r2SCAN+rVV10 run on antipolar orthorhombic (Pbca) HfO2 with Mg on 3.12% of the cation sites and compensating vacancies on 1.56% of the O sites, clamped to the polar phase's (001) plane at -3% biaxial strain, in its own lowest orientation, one quasi-random Hf31MgO63 cell finished: mean Bader charge of Mg = 1.77 e, mean Bader charge of Hf = 2.72 e, mean Bader charge of O = -1.37 e
r2SCAN+rVV10 run on magnesium-doped ZrO2, antipolar orthorhombic phase (Pbca), 3.12% of cation sites doped, 1.56% of oxygen sites vacant as compensation, film constrained in plane to the (111) net of the polar phase, biaxially strained by -1%, own lowest-energy orientation, alloy modeled by one Zr31MgO63 SQS finished: mean Bader charge of Mg = 1.77 e, mean Bader charge of Zr = 2.69 e, mean Bader charge of O = -1.35 e